DFT results

Task: estimate the DFT (PBE) result for the (010) surface of Ag2CuAl2 [Immm] (7.8 Å film).
Answer: average distance from each atom to its closest neighbor 2.648 Å, film thickness measured between the outermost atomic centers 5.940 Å and minimum distance between any two atoms 2.550 Å

Task: estimate the DFT (PBEsol) result for a (001) slab of baddeleyite-type titanium dioxide (9.9 Å film).
Answer: average distance from each atom to its closest neighbor 1.835 Å, film thickness measured between the outermost atomic centers 9.373 Å and minimum distance between any two atoms 1.779 Å

Task: estimate the DFT (PBEsol) result for a (100) slab of ordered PtGe0.5Si0.5 [Pmn2_1, #31] (5.5 Å film).
Answer: average distance from each atom to its closest neighbor 2.411 Å, film thickness measured between the outermost atomic centers 3.812 Å and minimum distance between any two atoms 2.370 Å

Q: What does DFT (PBEsol) give for the (10-10) surface of Cs3RbBr2I2 [R-3m] (6.0 Å film)?
A: The average distance from each atom to its closest neighbor is 3.459 Å, the film thickness measured between the outermost atomic centers is 7.705 Å and the minimum distance between any two atoms is 3.186 Å.

Task: estimate the DFT (PBE) result for a (100) slab of ZrNiGe2 [Pmn2_1, #31] (3.9 Å film).
Answer: average distance from each atom to its closest neighbor 2.513 Å, film thickness measured between the outermost atomic centers 2.938 Å and minimum distance between any two atoms 2.451 Å

Q: What does PBE+D3(BJ) give for a sheet of InS [R3m] (2 layers)?
A: The average distance from each atom to its closest neighbor is 2.537 Å, the thickness between the outermost atoms is 13.24 Å and the average interlayer spacing is 8.051 Å.

Task: estimate the DFT (PBE) result for a (110) slab of Li2CaSi [P4/mmm, #123] (10.0 Å film).
Answer: average distance from each atom to its closest neighbor 2.717 Å, film thickness measured between the outermost atomic centers 8.632 Å and minimum distance between any two atoms 2.363 Å

Q: What does DFT (PBEsol) give for a (100) slab of costibite cobalt antimony sulfide (8.9 Å film)?
A: The average distance from each atom to its closest neighbor is 2.232 Å, the film thickness measured between the outermost atomic centers is 7.216 Å and the minimum distance between any two atoms is 2.077 Å.

Q: What does rev-vdW-DF2 give for a sheet of r-boron nitride (3 layers)?
A: The average distance from each atom to its closest neighbor is 1.450 Å, the thickness between the outermost atoms is 6.579 Å and the average interlayer spacing is 3.289 Å.

Task: estimate the DFT (PBE) result for a (11-20) slab of Pb3SSeTe [P3m1, #156] (6.6 Å film).
Answer: average distance from each atom to its closest neighbor 2.794 Å, film thickness measured between the outermost atomic centers 4.721 Å and minimum distance between any two atoms 2.541 Å

Q: What does DFT (PBEsol) give for a (001) slab of calcium magnesium silicide [Pnma, #62] (4.1 Å film)?
A: The average distance from each atom to its closest neighbor is 2.711 Å, the film thickness measured between the outermost atomic centers is 2.790 Å and the minimum distance between any two atoms is 2.630 Å.

Task: estimate the DFT (r2SCAN) result for a (100) slab of BaCdSbF [P4/nmm, #129] (4.6 Å film).
Answer: average distance from each atom to its closest neighbor 2.669 Å, film thickness measured between the outermost atomic centers 3.132 Å and minimum distance between any two atoms 2.525 Å